(110)-oriented MoTiN surface (I4_1md), 5.9 Å film / PBEsol / work function φ: 3.59 eV